Calculated properties

Formula, Symmetry, Case, Method, Remark, Result
hafnium nitride, Fm-3m, "Ru dissolved, element-rich limits at μ_i = μ_i(pure element) or where a vacancy formation energy reaches zero, other compounds neglected", r2SCAN, this method missed its lab check, "Q (V_N mechanism, equilibrium, Hf-rich, from the most stable site) 3.52 eV; Q (V_N mechanism, equilibrium, N-rich, from the most stable site) 6.18 eV"
titanium nitride, Fm-3m, "Mn dissolved, element-rich limits at μ_i = μ_i(pure element) or where a vacancy formation energy reaches zero, other compounds neglected", r2SCAN, this method missed its lab check, "Q (V_N mechanism, equilibrium, Ti-rich, from the most stable site) 5.55 eV; Q (V_N mechanism, equilibrium, N-rich, from the most stable site) 12.19 eV"
niobium nitride, P-6m2, "Al dissolved, element-rich limits at μ_i = μ_i(pure element) or where a vacancy formation energy reaches zero, other compounds neglected", RPBE on r2SCAN geometries, the same calculation in r2SCAN missed its lab check; this route is in doubt, "Q (V_N mechanism, equilibrium, Nb-rich, from the most stable site) 7.94 eV; Q (V_N mechanism, equilibrium, N-rich, from the most stable site) 13.67 eV"
zirconium nitride, Fm-3m, "Sn dissolved, element-rich limits at μ_i = μ_i(pure element) or where a vacancy formation energy reaches zero, other compounds neglected", RPBE on r2SCAN geometries, the same calculation in r2SCAN missed its lab check, "Q (V_N mechanism, equilibrium, Zr-rich, from the most stable site) 3.68 eV; Q (V_N mechanism, equilibrium, N-rich, from the most stable site) 9.59 eV"